DFT results

rhombohedral AlBAsSb (R3m), (11$\bar{2}$0)-oriented surface, thickness t = 7.8 Å | DFT-PBE | ionization energy: 4.67 eV
rhombohedral tantalum telluride TaTe$_{2}$ (R$\bar{3}$m), 2D form, 1-layer-thick film | r²SCAN+rVV10 | E$_{vac}$ − E$_{F}$: 4.53 eV
hexagonal molybdenum boride MoB$_{2}$ (P6$_{3}$/mmc) | DFT (r2SCAN) (remark: doubtful) | mean density of states in a window of roughly ±0.4 eV centred on E$_{F}$: 0.277 states/eV per atom
HfZr3O8 (P1) | DFT-PBEsol | density ρ: 7.188 g/cc | ⟨d$_{NN}$⟩: 2.064 Å | a-axis length: 5.042 Å | unit cell dimension b: 5.064 Å | c lattice constant: 5.250 Å | average distance from Zr to its 7 nearest neighbors: 2.155 Å